With r2SCAN+rVV10, we obtain for the neutral B vacancy (3-fold site) in rhombohedral B2CSe in R3m (28 atoms per supercell, pure elements as reference) (remark: doubtful: it includes the strain energy of another functional's geometry) a formation energy of 2.88 eV.
Calculations on a neutral In vacancy (8-fold site) in In5Bi in R-3m (24-atom cell, Bi-rich) with vdW-DF-cx (remark: doubtful: it includes the strain energy of another functional's geometry) yield a formation energy of 0.61 eV.
Calculations on the neutral S vacancy (site 5 of 5) in monoclinic Cd2Zn3S5 in Cm (30 atoms per supercell, pure elements as reference) with GGA-PBE yield a formation energy of 3.41 eV.
Calculations on the neutral C vacancy in trigonal Hf2CN in P-3m1 (36 atoms per supercell, pure elements as reference) with r²SCAN yield a formation energy of 1.29 eV.
With WC, we obtain for a neutral O interstitial defect in monoclinic InGa2Al3N6 in Cm (36 atoms per supercell, pure elements as reference) (remark: doubtful: it includes the strain energy of another functional's geometry) a formation energy of 1.20 eV.
With GGA-PBE, we obtain for the neutral Mg vacancy in cubic Mg3ZnO4 in Pm-3m (32 atoms per supercell, pure elements as reference) (remark: doubtful: it includes the strain energy of another functional's geometry) a formation energy of 7.66 eV.
With PBEsol+D3(BJ), we obtain for the neutral Al vacancy in trigonal Ga2AlPAs2 in P3m1 (24 atoms per supercell, pure elements as reference) (remark: doubtful: it includes the strain energy of another functional's geometry) a formation energy of 3.69 eV.
Calculations on a neutral Sb-on-As antisite (site 4 of 4) in rhombohedral Ga3Al2As4Sb in R3m (30 atoms per supercell, pure elements as reference) with PET-OMat-S (machine-learned potential) yield a formation energy of 0.75 eV.
Calculations on a neutral As-on-Ga antisite in zinc-blende GaAs in F-43m (32-atom cell, As-rich) with SevenNet-l3i5 (machine-learned potential) yield a formation energy of 0.41 eV.
Calculations on the neutral B vacancy (site 2 of 2) in hexagonal BN in P-6m2 (B-rich case, periodic cell with 36 atoms) with MACE-MPA-0 (machine-learned potential) (remark: doubtful: it includes the strain energy of another functional's geometry) yield a formation energy of 7.03 eV.
Calculations on the neutral Ta vacancy (site 2 of 2) in hexagonal TaC in P63mc (Ta-rich case, periodic cell with 32 atoms) with revTPSS (remark: doubtful: it includes the strain energy of another functional's geometry) yield a formation energy of 4.04 eV.
With SevenNet-0+D3(BJ) (machine-learned potential), we obtain for a neutral Zr vacancy in ZrHfO4 in P-4m2 (24-atom cell, from the pure elements) a formation energy of 15.78 eV.
With r²SCAN, we obtain for a neutral Mo-on-Hf antisite in cubic HfMo2 in Fd-3m (Mo-rich case, periodic cell with 24 atoms) a formation energy of 1.14 eV.
With PET-OMat-S (machine-learned potential), we obtain for the neutral Ga vacancy (site 1 of 4) in trigonal Ga4Te2SeS in P3m1 (32 atoms per supercell, pure elements as reference) (remark: doubtful: it includes the strain energy of another functional's geometry) a formation energy of 1.57 eV.
Calculations on the neutral O vacancy (next to 1 Ge and 1 Zr) in tetragonal Zr2GeSiO8 in P-4m2 (24 atoms per supercell, pure elements as reference) with GGA-PBEsol yield a formation energy of 4.11 eV.
With rev-vdW-DF2, we obtain for a neutral S-on-Se antisite (site 4 of 7) in Mo4SSe7 in Pm (24-atom cell, from the pure elements) a formation energy of -0.52 eV.